When TaNi2Te2 in Pnma, No. 62 is calculated with r²SCAN+rVV10, the E_exfol is 23.1 meV/Å^2.
When rhombohedral Sb2Te3 in R-3m is calculated with r²SCAN+U+rVV10, the E_exfol is 20.4 meV/Å^2.
When beta-indium(II) selenide is calculated with r²SCAN+rVV10, the E_exfol is 15.3 meV/Å^2.